Simulation summary

| formula | method | remark | result |
|---|---|---|---|
| TiTe/H-terminated diamond(110) metal-semiconductor junction | r2SCAN with HSE06 band edges | this method failed its lab check | n-type barrier height 4.92 eV; p-type barrier height 0.37 eV |
| Sb(01-12)–monolayer MoS$_{2}$ interface | r2SCAN+rVV10 | - | work of separation without relaxation 0.357 J m-2; sheet-to-surface distance 3.344 Å; contact work function 4.182 eV; vacuum level shift on adding the 2D layer 0.359 eV |
| rutile RuO$_{2}$(101) deposited on loellingite FeAs$_{2}$(010) | r2SCAN+rVV10 | - | minimum interfacial distance 1.77 Å; interface dipole Δ 0.49 eV |
| crystalline Ta$_{3}$ZrN$_{4}$/a-ZrO$_{2}$ | r2SCAN with HSE06 band edges | a learned potential made the glass; doubtful | p-type barrier height 3.632 eV |
| perovskite YScO$_{3}$(100) deposited on bcc W(110) | r2SCAN+rVV10 | this method missed its lab check | static dielectric constant κ of the film's parent bulk crystal perpendicular to the interface 20.6; high-frequency relative permittivity ε$_{∞}$ of the film's bulk crystal along the interface normal 4.44 |
| orthorhombic AlGaN$_{2}$(110) deposited on cubic Fe(110) | r2SCAN+rVV10 | this method missed its lab check | film's static dielectric constant along the surface normal 8.78 |
| PtSn/F-terminated diamond(111) metal-semiconductor junction | DFT (r2SCAN) | - | energy per unit interface area -4.84 J m-2 |
| tetragonal YSi$_{2}$(001) deposited on tetragonal TiAl$_{3}$(001) | r2SCAN+rVV10 | - | interfacial work of separation 3.97 J m-2; minimum interfacial distance 2.54 Å; interfacial contact potential 0.22 eV |
| a-La$_{0.8}$Hf$_{0.2}$O$_{0.97}$N$_{0.42}$/4H-SiC stack | DFT (r2SCAN) | a learned potential made the glass | dielectric film density 6.536 g/cc; insulator ε$_{∞}$ 4.896 |
| a-La$_{0.8}$Hf$_{0.2}$O$_{1.37}$N$_{0.15}$/Si stack | dielectric-dependent PBE0 | a learned potential made the glass; this method failed its lab check | calculated dielectric film band gap (E$_{g}$) 4.081 eV |
| Sr(111) on Ti-ended Ti2SnC(0001) (211 MAX structure) | r2SCAN+rVV10 | - | separation between the metal and substrate slabs 3.05 Å |
| fergusonite GdNbO$_{4}$(110) deposited on rhombohedral LiRhO$_{2}$(0001) | r2SCAN+rVV10 | - | interfacial work of separation 1.82 J m-2; minimum interfacial distance 1.85 Å; interface dipole Δ 0.80 eV |